Calculated properties

[vdW-DF3-opt2] Ag3Pd3InSb (No. 44), -1.2% equibiaxial strain in (010): density of states within about 0.2 eV of the Fermi energy = 0.383 states/eV per atom
[LDA] VW2Si6 (No. 71), at 12 gigapascals: density of states within about 0.2 eV of the Fermi energy = 0.290 states/eV per atom
[vdW-DF-C09] MnFe2Ni5 (No. 65): density of states within about 0.2 eV of the Fermi energy = 0.943 states/eV per atom, DOS spin polarization near EF = -9.82 %, largest local spin magnetic moment μ_spin = 2.597 μ_B
[r²SCAN] PdNiIn2Bi (P3m1), +2.25% biaxial strain in the (10-10) plane: density of states within about 0.2 eV of the Fermi energy = 0.462 states/eV per atom, average in-plane stress (σxx + σyy)/2 (tensile > 0) = 1.807 GPa
[r²SCAN] Ba2LaRhO6 (C2/m): density of states within about 0.2 eV of the Fermi energy = 0.396 states/eV per atom, DOS spin polarization near EF = -100 %, largest local spin magnetic moment μ_spin = 1.149 μ_B
[PBEsol+SOC] Np2Ni2In (No. 127) (remark: not the ground state): density of states within about 0.2 eV of the Fermi energy = 2.523 states/eV per atom, largest local spin magnetic moment μ_spin = 2.979 μ_B, maximum absolute site-resolved orbital moment m_orb = 2.920 μ_B
[OFR2] L12 ErPt3 (remark: doubtful): density of states within about 0.2 eV of the Fermi energy = 0.727 states/eV per atom
[PBEsol] Zr2GaB (No. 166): density of states within about 0.2 eV of the Fermi energy = 0.464 states/eV per atom, average Fermi velocity = 4.592 10⁵ m/s, modulus of rigidity (Hill average) = 60.06 GPa, aggregate Young's modulus Y (VRH) = 153.8 GPa, elastic stiffness c11 = 221.2 GPa, elastic stiffness c12 = 63.09 GPa
[PBEsol] Ni4GeS4Se (R3m): density of states within about 0.2 eV of the Fermi energy = 0.606 states/eV per atom
[LDA] Y3MnAl3Si2 (No. 189): density of states within about 0.2 eV of the Fermi energy = 0.616 states/eV per atom, DOS spin polarization near EF = -56.16 %, largest local spin magnetic moment μ_spin = 2.066 μ_B
[PBEsol] CaAg2PbSSe3 (No. 1), at 2 gigapascals: density of states within about 0.2 eV of the Fermi energy = 0.469 states/eV per atom
[PBEsol] Lu5FeAg4 (No. 123): density of states within about 0.2 eV of the Fermi energy = 0.828 states/eV per atom, DOS spin polarization near EF = -23.04 %, largest local spin magnetic moment μ_spin = 1.326 μ_B
[rVV10] Bi5SiS4 (No. 87): density of states within about 0.2 eV of the Fermi energy = 0.590 states/eV per atom
[TPSS] Sc3CoPt2 (No. 123): density of states within about 0.2 eV of the Fermi energy = 0.510 states/eV per atom, DOS spin polarization near EF = 5.61 %, largest local spin magnetic moment μ_spin = 1.123 μ_B
[LDA] WSnS2Se2 (R3m): density of states within about 0.2 eV of the Fermi energy = 0.217 states/eV per atom
[r²SCAN] AgCrTe2 (No. 166): density of states within about 0.2 eV of the Fermi energy = 0.073 states/eV per atom, DOS spin polarization near EF = 87.28 %, modulus of rigidity (Hill average) = 11.54 GPa, aggregate Young's modulus Y (VRH) = 31.99 GPa, elastic stiffness c11 = 64.19 GPa, elastic stiffness c12 = 22.44 GPa
[r2SCAN-L] WPd4 (No. 87) (remark: doubtful: the average over energy may be far from the value at the Fermi level itself, and can even change the other way): density of states within about 0.2 eV of the Fermi energy = 0.744 states/eV per atom
[BEEF-vdW] Pb2CaNSb (No. 123): density of states within about 0.2 eV of the Fermi energy = 0.349 states/eV per atom
[r²SCAN] Sc4Bi3Te (No. 65): density of states within about 0.2 eV of the Fermi energy = 0.348 states/eV per atom
[PBEsol] Mo5Ni4 (I4/mmm), -2% uniaxial strain along [110]: density of states within about 0.2 eV of the Fermi energy = 0.860 states/eV per atom, E_strained − E_unstrained = 2.532 meV atom⁻¹, uniaxial stress σ (positive in tension) = -3.068 GPa
[r²SCAN] D022-MgAl3: density of states within about 0.2 eV of the Fermi energy = 0.356 states/eV per atom, average Fermi velocity = 12.82 10⁵ m/s, modulus of rigidity (Hill average) = 40.98 GPa, aggregate Young's modulus Y (VRH) = 104.0 GPa, elastic stiffness c11 = 122.2 GPa, elastic stiffness c12 = 53.93 GPa
[rev-vdW-DF2] NiGeS2 (No. 129): density of states within about 0.2 eV of the Fermi energy = 0.273 states/eV per atom
[optPBE-vdW] ordered Ge0.9Sn0.1 (No. 82): density of states within about 0.2 eV of the Fermi energy = 0.030 states/eV per atom
[LDA (VWN)] TaMo2B2 (No. 127), +2.4% equibiaxial strain in (001): density of states within about 0.2 eV of the Fermi energy = 0.575 states/eV per atom